First-principles data

compound & case & theory & remark & atoms-in-molecules (AIM) charge on Hf in the ground state [e] & net Bader charge of the core-ionized hafnium atom, core-hole charge included [e] \\
\hline
aminated m-HfO2(001) with 3.8 bridging NH2/nm² and 3.8 bridging OH/nm² & surface Hf atom (bonded to 5 O and N, and to O of the adsorbate; 1.3 Å below the adsorbate-free surface's top heavy atom) beside intact adsorbed H2O2, at a coverage of 0.95/nm² & r2SCAN on r2SCAN+rVV10 geometries & the surface is metastable, as it has a lower form & 2.60 & 2.73 \\